When wurtzite GaN containing 25 at.% yttrium relative to total cations (unstressed, one Ga<sub>36</sub>Y<sub>12</sub>N<sub>48</sub> SQS, +P to −P along the lowest unconstrained path located, 48 f.u. switched) is calculated with r2SCAN meta-GGA (remark: not checked against measurements), the ferroelectric switching barrier is 80.4 meV per formula unit.
We ran PBE0-D3(BJ)//ωB97X-D3(BJ) on gaseous HfOBr2 (name: dibromooxohafnium) (remark: not checked against measurements) and found that its VIE is 10.41 eV, its first adiabatic ionization energy is 10.00 eV, its vertical first electron affinity is 2.17 eV, its EA_ad is 2.22 eV and its vertical photodetachment energy of the anion is 2.38 eV.
When a pair of neutral C and Ar atoms in vacuum (lowest potential curve found, separated-atom asymptote set to zero) is calculated with scalar-relativistic ωB97M-V (remark: not checked against measurements), the interaction energy at a separation of 0.8 Å is 74.56 eV, the interaction energy at a separation of 0.9 Å is 44.48 eV, the interaction energy at a separation of 1 Å is 26.67 eV, the interaction energy at a separation of 1.1 Å is 16.21 eV, the interaction energy at a separation of 1.2 Å is 10.08 eV and the interaction energy at a separation of 1.3 Å is 6.445 eV.
When a protonic defect bonded to O at the (100) 180° domain wall of ferroelectric orthorhombic HfO<sub>2</sub> (space group Pca2₁) (with the tetragonal pattern reversed and the polar layers in register, charge +1, defect at (0.25, 0.75, 0.25) of the non-polar parent's cell, 3-fold O site, one defect per 51 Å² of wall) is calculated with r2SCAN on r2SCAN+rVV10 geometries (remark: not checked against measurements; uncorrected for its images' field, which can attract the wall), the defect–domain-wall binding energy (positive = attractive) is 0.358 eV and the absolute energy difference between the two domains is 0.003 eV.
We ran LAK on r2SCAN geometries on an O atom (bonded to 1 In and 3 Ga; 3.56 Å from the defect) at interstitial H (charge +1; as a hydroxyl; nearest metals Ga at 2.4 Å, In at 2.7 Å, Ga at 3.0 Å, Ga at 3.0 Å and In at 3.1 Å) in indium gallium oxide (amorphous, 1 In per 1 Ga) (remark: such values missed their lab check; a learned potential made the glass) and found that its ¹⁷O C_Q is -2.86 MHz.
We ran ωB97X-D3(BJ) on the GeH<sub>4</sub> + H → GeH<sub>3</sub> + H<sub>2</sub> abstraction transition state in the gas phase (on the doublet surface) and found that its imaginary frequency magnitude is 746 1/cm, its Hirshfeld fragment charge (first reactant) is 0.01 e and its net spin population (α − β) on the first reactant moiety is 0.26.
When an O atom (bonded to 1 In and 3 Zn; to 1 In and 4 Zn without the defect; 3.73 Å from the defect) at an O vacancy (charge +2; the missing O was bonded to 2 In and 1 Ga; nearest metals In at 2.2 Å, Ga at 2.7 Å, Zn at 2.7 Å, In at 2.7 Å and Zn at 3.0 Å) in amorphous In-Ga-Zn-O (In:Ga:Zn = 2:1:1) is calculated with LAK on r2SCAN geometries (remark: such values missed their lab check; a learned potential made the glass), the ¹⁷O C_Q is 1.66 MHz.
We ran ωB97M-V without VV10//ωB97X-D3(BJ) on gaseous Rh(acac)2 (name: bis(acetylacetonato)rhodium) (remark: not checked against measurements) and found that its rotationally averaged electronic polarisability in the static limit is 26.9 Å3.
We ran r2SCAN-D4//PBE0-D3(BJ) on the gas-phase reaction InH2 → InH + H (remark: not checked against measurements) and found that its bond dissociation energy at 298 K (as an enthalpy) is 158.0 kJ/mol.
We ran a collision-limit estimate on ωB97M(2)//PBE0-D3(BJ) on the gas-phase reaction TiBr(OMe)3 → Ti(OMe)3 + Br (remark: not checked against measurements) and found that its maximum possible log10 k∞ at 200 °C, k∞ in s⁻¹ is -20.9, its maximum possible log10 k∞ at 300 °C, k∞ in s⁻¹ is -13.9 and its maximum possible log10 k∞ at 400 °C, k∞ in s⁻¹ is -9.1.
We ran CCSD(T)//ωB97X-D3(BJ) on gaseous Ta(OEt) (name: ethoxotantalum) (remark: not checked against measurements) and found that its vertical photodetachment energy of the anion is 0.45 eV.
We ran r2SCAN on r2SCAN+rVV10 geometries on a Ge atom (in GeH3; bonded to 3 H, and to Ge of the surface) of reacted GeH4 (split into GeH3 (on Ge) and H (on Ge)) on pristine p(2×2)-reconstructed Ge(100) with buckled dimers (0.78 nm⁻² coverage) (remark: other products may be lower) and found that its ground-state Bader charge of Ge is 0.95 e, its QTAIM charge of Ge in the presence of the core hole, including the hole's charge is 0.84 e and its gain in QTAIM electron population of the adsorbate due to the core hole (exaggerates the charge transfer) is 0.59.
We ran ωB97M-V/SMD//B3LYP-D4 with 12 explicit outer waters and a learned potential's vibrations on the aqueous conversion of [VOCl2(OH)(H2O)]⁻ (trigonal bipyramidal, doublet) to [VOCl2(OH)(H2O)2]⁻ (octahedral, doublet) (equation balanced using liquid H2O) (remark: not checked against measurements; unsure by about 10 kJ/mol) and found that its standard Gibbs energy change at 25 °C is 5.0 kJ/mol.
We ran harmonic transition-state theory on optB88-vdW//rev-vdW-DF2 on the dissociation of CH<sub>3</sub>CHCH* into CH<sub>3</sub>CCH* and H* on N-terminated ε-TaN(10-11) (remark: the same calculation in rev-vdW-DF2 missed its lab check on barriers) and found that its log10 of the rate constant of the forward reaction in s⁻¹ at 200 °C is 10.3, its log10 of the rate constant of the forward reaction in s⁻¹ at 300 °C is 11.0, its log10 of the rate constant of the forward reaction in s⁻¹ at 400 °C is 11.4 and its log10 of the backward rate constant in site⁻¹ s⁻¹ at 300 °C and unit coverages is 2.3.
We ran r2SCAN-D4/SMD//B3LYP-D4 on Ga–P bond oxidation in Ga(OH)<sub>2</sub>(H<sub>2</sub>O)-PH<sub>2</sub> (GaP cluster model) by aqueous Br<sub>2</sub> (stepwise oxidative pathway, 1 M etchant, 3 added explicit waters) (remark: this method missed its lab check; the change with temperature is unreliable; rough, as its top isn't a saddle; the metal has fewer neighbors than in many solids, so may react far more easily than its film; the metal may hold too few waters; ωB97M-V's barriers on metals are below measured ones) and found that its lg(k/s⁻¹) per bond from Eyring theory at 80 °C and c(etchant) = 1 mol/L is 11.0.
We ran RPBE//rev-vdW-DF2 on CH2C adsorbed on Si-terminated NiSi2(111) (remark: the same calculation in rev-vdW-DF2 missed its lab check) and found that its formation energy with CH<sub>4</sub>(g) and H<sub>2</sub>(g) as reference states is 3.37 eV.
We ran r2SCAN+rVV10 on rescaled r2SCAN geometries on the neutral V<sub>Si</sub> defect in orthorhombic iridium silicide IrSi [No. 62] (referenced to elemental Si) (remark: not checked against measurements) and found that its E<sub>f</sub> is 3.6 eV.
When an O atom (neighbours Ga at 1.85 Å (which has 4 O), Zn at 1.89 Å (3 O), In at 2.27 Å (4 O); 3.57 Å from the defect) at an O vacancy holding one H (charge 0; as H on metal; the missing O was bonded to 2 In and 1 Ga; nearest metals Ga at 1.7 Å, In at 2.7 Å, Zn at 3.3 Å, Ga at 3.3 Å and In at 3.4 Å) in amorphous InGaZnO<sub>4</sub> with a low mass density of 4.75 g cm⁻³ is calculated with r2SCAN meta-GGA (remark: a learned potential made the glass), the s contribution to the local spin moment in the PAW sphere is 0.008 electrons and the p-orbital spin population in the atom's PAW sphere is 0.056 electrons.
We ran r2SCAN meta-GGA on Cl substituting for Al at the Σ5 (210)[001] symmetric tilt grain boundary in CsCl-type RuAl (substituting for Al 2.1 Å from the boundary plane, one solute atom per 1.19 nm²) (remark: not checked against measurements) and found that its impurity segregation energy with respect to a substitutional lattice site in bulk RuAl (negative if bound) is -0.49 eV.
We ran CCSD(T)//ωB97X-D3(BJ) on the gas-phase dissociative electron attachment e⁻ + CoO(OH)2 → CoO(OH) + OH⁻ (remark: not checked against measurements; some of this molecule's thresholds have a large triples correction) and found that its thermochemical reaction threshold ΔE(0 K) is 0.64 eV.
We ran LAK on r2SCAN geometries on an O vacancy (charge +1; the missing O was bonded to 2 In and 1 Ga; nearest metals In at 1.9 Å, In at 2.1 Å, Ga at 2.3 Å, In at 3.3 Å and In at 3.7 Å) in amorphous In-Ga-Zn-O (In:Ga:Zn = 3:1:2) (remark: not checked against measurements; a learned potential made the glass; it may ionize in a larger cell; this form is never the stable one in HSE06) and found that its standard deviation of the full EPR spectrum due to In, Ga and H hyperfine splittings is 192.0 mT, its standard deviation of the full EPR spectrum due to In, Ga and H hyperfine splittings excluding the largest-contributing nucleus is 99.3 mT and its spin participation ratio (as a fraction of a cell of about 170 atoms) is 0.063.
We ran HSE06 (partly with r2SCAN force constants) + T-matrix and Boltzmann transport on V on Ge's site in zinc-blende GeSi [F-43m] (ordered model, charge -1, 2 unpaired electrons, no free-carrier scattering) (remark: the same calculation in r2SCAN missed its lab check on dopants that give free carriers; leaves out scattering by the defect's spin or reorientation; from a small supercell, whose images affect the defect strongly; the real, disordered material conducts heat much less well) and found that its defect concentration n<sub>d</sub> that lowers κ<sub>L</sub> by 10% at 300 K is 4.3e+18 per cm³ and its defect concentration n<sub>d</sub> that lowers κ<sub>L</sub> by 50% at 300 K is 6.1e+19 per cm³.
We ran PBEsol + non-self-consistent spin-orbit coupling on rescaled r2SCAN geometries on a free-standing [100] nanowire (d = 1.65 nm) of tetragonal molybdenum silicide MoSi<sub>2</sub> [No. 139] (51-atom Mo<sub>17</sub>Si<sub>34</sub> repeat unit, axial transport at 300 K) (remark: not checked against measurements; functionals differ widely on its moments; its moments gain little, and may vanish with more k-points; the k-mesh may miscount a channel) and found that its G<sub>ball</sub> is 8.76 G₀, its area-normalized ballistic conductance is 0.320 ×10¹⁵ S/m², its ratio of ballistic conductance per cross-sectional area to that of the bulk is 2.74 and its relative conductivity σ/σ<sub>bulk</sub> (constant-τ approximation, same τ for both) is 1.16.
We ran r2SCAN meta-GGA on a Si<sub>In</sub>-H<sub>i</sub> pair in cubic In<sub>2</sub>O<sub>3</sub> (defect charge +2, In site with CN = 6, host d(In–O) = 2.13–2.23 Å) (remark: such values missed their lab check, which had only other elements) and found that its In 3d binding energy shift from the defect-free crystal in the initial-state approximation, for one atom 2.3 Å from the defect centre (lower value of 2 site types at this distance) is 0.78 eV, its In 3d BE shift vs. defect-free bulk in the initial-state approximation (single atom 2.3 Å from the defect centre, higher-valued of 2 environments at this distance) is 0.98 eV, its defect-induced change in the 3d binding energy of one indium atom 2.4 Å from the center of the defect (initial-state model, relative to the perfect crystal) is 1.00 eV, its defect-induced change in the 3d binding energy of one indium atom 4.0 Å from the center of the defect (initial-state model, relative to the perfect crystal) is 0.91 eV, its defect-induced change in the 3d binding energy of one indium atom 4.4 Å from the center of the defect (initial-state model, relative to the perfect crystal) is 0.51 eV and its defect-induced change in the 3d binding energy of one indium atom 4.5 Å from the center of the defect (initial-state model, relative to the perfect crystal) is 0.47 eV.
When gaseous CH3CH2CH2CH2CH3 (10 Pa in 100 Pa N<sub>2</sub>) is calculated with unimolecular rate theory on CCSD(T)//PBE0-D3(BJ) (remark: the same calculation in ωB97M-V missed its lab check on main-group rates; faster routes may be missing), the decadic logarithm of the maximum total rate coefficient for single-step unimolecular decomposition in s⁻¹ at 100 °C is -30.3, the decadic logarithm of the maximum total rate coefficient for single-step unimolecular decomposition in s⁻¹ at 200 °C is -19.4, the decadic logarithm of the maximum total rate coefficient for single-step unimolecular decomposition in s⁻¹ at 300 °C is -12.4, the decadic logarithm of the maximum total rate coefficient for single-step unimolecular decomposition in s⁻¹ at 400 °C is -7.4 and the temperature at which the upper bound on the total single-step unimolecular decomposition rate constant reaches 0.01 s⁻¹ is 555 °C.
When gaseous AuMe2(PMe3)⁺ (singlet, cation of: dimethyl(trimethylphosphine)gold) is calculated with ωB97X-D3(BJ), the Hirshfeld charge q(Au) is 0.47 e, the least positive methyl ligand charge (Hirshfeld) is -0.03 e, the most positive methyl ligand charge (Hirshfeld) is 0.11 e and the Hirshfeld charge on the trimethylphosphine ligand is 0.46 e.
When a free-standing 0.43 nm thick (110) film of Al3Sc [Pm-3m] (3 atomic layers, both faces Al-terminated) is calculated with PBEsol on rescaled r2SCAN geometries (remark: functionals differ widely on its moments), the N(E<sub>F</sub>) is 0.847 states/(eV atom).
We ran r2SCAN+rVV10 on the reaction RuCpEt(CO)2 → C9H9O2Ru* + H* (by C-H scission; RuCpEt(CO)2 = dicarbonyl(cyclopentadienyl)(ethyl)ruthenium) at a full inhibitor layer of bis(dimethylamino)dimethylsilane (bound by SiMe2(NMe2)2 → SiC6H17N2* + ½ H2; 1.9 per nm²) on pristine Ru(0001) (cell footprint 1.57 nm²) (remark: an unconfirmed saddle; the inhibitors move aside, over an unknown barrier) and found that its TS bond length of the reacting C–H pair is 1.43 Å, its TS bond length of the reacting H–Ru pair is 1.67 Å and its TS bond length of the reacting C–Ru pair is 2.10 Å.
When the second intermediate in the aqueous cleavage of the Ge-Ge bond of Ge(GeH3)(SiH3)(OH)-GeH3 (a cluster model of SiGe) by HF2⁻ (3 further explicit waters, etchant at 1 mol/L, direct path with no adduct; at this point: with the bond broken and a new group on the center) is calculated with B3LYP-D4/C-PCM, the interatomic distance r(Ge-Ge) for the bond to the departing group is 4.381 Å.
When a single Cr adatom on suspended graphene with one C vacancy, biaxially stretched by 6% (at the highest point of the minimum-energy path through the sheet) is calculated with r2SCAN+rVV10, the distance of the atom from the monolayer mid-plane is 0.00 Å, the Q<sub>B</sub>(Cr) is 1.21 e, the Hirshfeld magnetic moment of Cr is 2.62 μB, the N↑ − N↓ is 2 μB, the distance of closest approach between Cr and C atoms is 1.83 Å and the E<sub>def</sub>(sheet) is 0.33 eV.
We ran DFT-LDA on polar orthorhombic (Pca21) ZrO<sub>2</sub> with Ce on 6.25% of the cation sites (film orientation (001), +2% biaxial strain, Zr<sub>30</sub>Ce<sub>2</sub>O<sub>64</sub> simulation cell, one quasi-random structure) (remark: not checked against measurements) and found that its ε<sub>r</sub>^S (static, mean) is 28.1, its through-thickness static dielectric constant at fixed strain is 29.1, its mean optical dielectric constant is 5.67, its long-axis (a) static dielectric constant, strain-clamped is 23.8, its ε<sub>22</sub>^S (static) is 31.4 and its clamped static relative permittivity along the polar axis c is 29.1.
We ran scalar-relativistic r2SCAN on an isolated pair of neutral Mg and Cl atoms (lowest electronic state found, relative to the separate atoms) (remark: not checked against measurements) and found that its interaction energy at a separation of 0.125 Å is 10366.9 eV, its interaction energy at a separation of 0.15 Å is 7612.4 eV, its interaction energy at a separation of 0.2 Å is 4440.4 eV, its interaction energy at a separation of 0.25 Å is 2790.0 eV, its interaction energy at a separation of 0.3 Å is 1871.4 eV and its interaction energy at a separation of 0.35 Å is 1331.2 eV.